Pb5MgSe6 (C2/m) was studied in GFN1-xTB (tight binding), where its GH equals 39.15 GPa, its isotropic Young's modulus in the Voigt–Reuss–Hill (VRH) scheme equals 101.6 GPa, its VRH Poisson's ratio equals 0.298, its longitudinal sound speed in the polycrystalline material equals 4.001 km/s, its transverse acoustic velocity vT in polycrystalline form equals 2.148 km/s and its Debye temperature from elastic wave velocities equals 244.1 K.
Within r2SCAN+rVV10, Sc2TaCo (Imm2) (-1% biaxial strain in the (010) plane) is found to have an average DOS within approximately ±0.2 eV of the Fermi level of 0.733 states/eV per atom, a mean Fermi speed of 2.990 10⁵ m/s, a strain energy of 3.038 meV atom⁻¹ and an average of the two in-plane principal stresses (tension taken as positive) of -2.632 GPa.
HfSiTe (P4/nmm) was studied in HSE06, where its calculated energy band gap equals 0.00 eV.
Within HISS, Sc3Cu3SeS5 (P31m) is found to have a calculated energy band gap of 2.42 eV.